MACE-MPA-0 (machine-learned potential) predicts that MgCd₅Te₆ [C222, no. 21] has a volume of 36.5 Å³/atom.
PET-MAD-S 1.6 (machine-learned potential) gives Sr₂AgO₂Br [R3̄m, no. 166] a volume of 23.2 Å³/atom.
r2SCAN+rVV10 predicts that Ta₆CSb [R3̄, no. 148] has a volume of 16.9 Å³/atom.
OFR2 gives ordered W₀.₅Mo₀.₅Pt [Pmm2, no. 25] a volume of 15.0 Å³/atom.
HSE06 predicts that HfMo₂CN₂ [I4mm, no. 107] has a volume of 10.9 Å³/atom.
SevenNet-0 (machine-learned potential) predicts that LaGd₃Y₄Bi₄ [C2/m, no. 12] has a volume of 30.6 Å³/atom.
r2SCAN predicts that Pb2HfZrO6 [P1] has a volume of 14.5 Å³/atom.
r2SCAN gives BaSr2Ca3Si2Cl4 [C2] a volume of 29.9 Å³/atom.
PET-MAD-S 1.6 (machine-learned potential) predicts that Sc₂GaP [R3̄m, no. 166] has a volume of 20.4 Å³/atom.
HSEsol+SOC predicts that Ti₂Pd₂NiCuZn₂ [P4̄m2, no. 115] has a volume of 13.5 Å³/atom.
MACE-MPA-0 (machine-learned potential) predicts that HfMnAu₄ [P4/mmm, no. 123] (4 GPa) has a volume of 17.5 Å³/atom.
r2SCAN+D4 predicts that CsRbIn₂O₄ [I4̄, no. 82] has a volume of 20.0 Å³/atom.